## ScAs3Se6 [R3m]
evGW0@r2SCAN results
calculated band gap: 1.06 eV

## Ag2O3 [Fdd2], -2% biaxial strain in the (100) plane
r2SCAN results
calculated band gap: 0.72 eV

## AlSrNaH6 [F-43m], +1.5% shear strain between [001] and [110]
LDA results
calculated band gap: 2.19 eV

## MnLiCsTe2 [I-4m2], -1.6% biaxial strain in the (001) plane
evGW0@r2SCAN results
remark: not the ground state
calculated band gap: 3.14 eV

## In4GaP2As3 [Imm2], +2% biaxial strain in the (001) plane
rVV10 results
calculated band gap: 0.00 eV

## Zr2S [P63/mmc], +1.5% uniaxial strain along [0001]
HSE06 results
calculated band gap: 0.00 eV

## Ga3Al3P4Bi2 [Pmm2]
DD-RSH-CAM results
calculated band gap: 0.79 eV

## MgCdPbSiPAs3 [P1]
DD-RSH-CAM results
calculated band gap: 0.84 eV

## Zr3SSe5 [P3m1], at 4 GPa
HSE06+D3(BJ) results
calculated band gap: 0.21 eV

## ScAlN2 [I41/amd], -3% biaxial strain in the (110) plane
HSE06 results
calculated band gap: 1.83 eV

## Al2TiRu3 [P-3m1]
HSE06 results
calculated band gap: 0.00 eV

## PtBa3N [Pm-3m]
HISS results
calculated band gap: 0.00 eV

## Ba2Sb2S5 [P21/c]
HSE06 results
calculated band gap: 2.07 eV

## In3GaPAs3 [Pmm2]
HISS results
calculated band gap: 1.12 eV

## SnCa6O8 [Fm-3m], on the lattice of Cd6SnO8
MS1 results
calculated band gap: 3.90 eV

## Zn2MgK2Se4 [C2/m]
r2SCAN-L results
calculated band gap: 2.27 eV